MgHgTe₂ (space group I4̄2d), temperature: 600, bands: hse06, carriers: holes, doping: 19; r²SCAN's bands fitted to HSE06's (with spin-orbit coupling); SOC-included HSE06 gap of the input bands 1.37 eV
Pr₂Rh₂Cu (space group Cmce), (021)-oriented surface; GGA-PBEsol; vacuum work function 2.56 eV
Zn2SnSiP4 (space group I-4); r²SCAN; crystallographic density Dx 4.03 g/cm^3; formation energy ΔEcp relative to the most competing phases 9 meV atom⁻¹; energy of cohesion 3.38 eV per atom
RbBiSiS₄ (space group P2₁/c); r²SCAN; 1/α at 30.4 nm (TDDFT) 81.7 nm; 1/α at 58.4 nm (TDDFT) 16.3 nm; reflectance at a wavelength of 30.4 nm from time-dependent density functional theory 0.19 %; reflectance at a wavelength of 58.4 nm from time-dependent density functional theory 5.5 %
inverse Heusler Fe₂CoSi; Meep, on r²SCAN; polarization extinction ratio (PER) of the wire grid at 193 nm 29.1 dB; WGP transmission T (λ = 193 nm) 27 %
Fe₂Rh₅Si (space group P4/mmm); r²SCAN; bulk modulus K 208 GPa
ErZn₃P₃ (space group P6₃/mmc); r²SCAN (remark: 4f levels left out); calculated energy gap 0.49 eV
Y₄ZnS₂ (space group Cmcm); anisotropic Eliashberg theory in r²SCAN; anisotropic Eliashberg Tc (r2SCAN, with any spin-orbit correction) 1.4 K
Y₃Bi₂Se (space group P3̄m1); r²SCAN; heat of formation -1.40 eV per atom
Zr₃TaC₃N (space group R3m); r²SCAN; average volume per atom 12.3 Å^3/atom
SnSbTe₃ (space group P2₁/m); vdW-DF-cx; heat of formation -0.15 eV per atom
aluminium sulphide (space group R3̄m); HSE06+D3; calculated energy gap 1.78 eV; vs experiment: Al2S3 (wurtzite): band gap 4.1 eV (298 K)
LaVN₃ (space group C2/m); r²SCAN; high-frequency dielectric constant ε∞ (r2SCAN) 14.01
Li₄Co₃Fe(PO₄)₄ (space group Pm); r²SCAN+U; bulk modulus K 102 GPa
MoO(PO4) (space group Cc); r²SCAN+U (remark: without scattering by spins); BTE-calculated LTC along the a axis at 300 K using r2SCAN+U 6.99 W/mK; b-axis κL at 300 K from the phonon BTE with r2SCAN+U 3.30 W/mK; c-axis lattice thermal conductivity at 300 K from the Boltzmann transport equation with r2SCAN+U 6.11 W/mK; maximum directional κL at 300 K from the r2SCAN+U phonon Boltzmann transport equation 7.27 W/mK; average κL at 300 K without isotope scattering (r2SCAN+U, phonon BTE) 5.15 W/mK
CaPtO3 (space group Cmcm); HSE; calculated energy gap 3.17 eV
Zr₃GaC₄ (space group Pm3̄m); r²SCAN; crystallographic density Dx 6.40 g/cm^3; formation energy ΔEcp relative to the most competing phases 456 meV atom⁻¹; energy of cohesion 6.60 eV per atom; total density of states (TDOS) at EF 0.32 per eV per atom
ScInSe₂ (space group R3̄m); r²SCAN+rVV10; average volume per atom 25.1 Å^3/atom
Y16Mg3Ni4Al (space group R3m); r²SCAN (remark: the magnetic order is undecided); largest atomic magnetic moment 0.03 μ_B; saturation magnetization 0.02 T; modulus of the electron spin polarization P(EF) 8 %
Zr₄NiP (space group I422); r²SCAN; magnetization M 0.00 μB/atom
Al₂Ti₇O₁₅ (space group C2/m); r²SCAN; shear modulus G 95 GPa; Young's modulus (Y) 249 GPa
Zr₃Zn₂O (space group P4₁32); r²SCAN; bulk modulus K 134 GPa
BaCd₄Ge₂ (space group Cmmm); r²SCAN; crystallographic density Dx 7.23 g/cm^3; formation energy ΔEcp relative to the most competing phases 20 meV atom⁻¹; energy of cohesion 2.30 eV per atom; total density of states (TDOS) at EF 0.26 per eV per atom
ErOI (space group P4/nmm); HSE06+D3; average volume per atom 21.9 Å^3/atom
strontium tellurate (space group Pbcn); r²SCANh; calculated smallest valence-to-conduction band separation at the same k-point 4.22 eV; calculated E_gap with SO coupling 4.21 eV; crystallographic density Dx 5.05 g/cm^3; formation energy ΔEcp relative to the most competing phases -112 meV atom⁻¹
Hf3GeO8 (space group I-42m); r²SCAN with the gap of HSE06, with independent particles; imaginary part of the film's refractive index at 193 nm 0.02; n_film(193 nm) 2.63
scandium dioxide (space group C2/m); r²SCAN; high-frequency dielectric constant ε∞ (r2SCAN) 4.47
B1 hafnium mononitride; the Boltzmann equation for a metal (on r²SCAN's electron-phonon coupling, with PBEsol's spin-orbit correction); electron λ_mfp (300 K, r2SCAN, any SOC correction applied) 4.4 nm; intrinsic (phonon-limited) resistivity ρe-ph at T = 300 K (r²SCAN plus SOC correction, if any) 16.02 μΩ·cm; r2SCAN square-wire resistivity ρ (w = 8 nm, T = 300 K, any SOC correction included) 22.3 μΩ·cm; Drude momentum relaxation time of electrons at 300 K in r2SCAN, with any spin-orbit coupling correction included 3.6 fs; resistivity anisotropy ρ_max/ρ_min 1.00; phonon-limited resistivity along the most conductive direction at 300 K 16.02 μΩ·cm
Ti3CAs (space group Cmcm); r²SCAN; crystallographic density Dx 5.59 g/cm^3; formation energy ΔEcp relative to the most competing phases -44 meV atom⁻¹; energy of cohesion 5.94 eV per atom; total density of states (TDOS) at EF 0.46 per eV per atom
NiRh2Zn3 (space group P-3m1); phonons alone in r²SCAN, at 300 K; r2SCAN electron mean free path at 300 K 23.5 nm
CuAlTeS (space group I2₁2₁2₁); r²SCAN; lattice thermal conductivity κa at 300 K from r2SCAN BTE calculations 3.86 W/mK; b-axis lattice thermal conductivity at 300 K from the Boltzmann transport equation with r2SCAN 3.93 W/mK; lattice contribution to the c-axis thermal conductivity at 300 K from Boltzmann transport theory at the r2SCAN level 4.01 W/mK; phonon mean free path at 50% cumulative lattice thermal conductivity at 300 K (BTE, r2SCAN) 102.0 nm; average LTC at 300 K excluding isotope scattering, from r2SCAN Boltzmann transport calculations 3.97 W/mK; four-phonon contribution to the total scattering rate of heat-carrying phonons at 300 K (BTE, r2SCAN) 16.4 %
Ca₂Si₅N₈ (space group Cc); HSE; magnetization M 0.00 μB/atom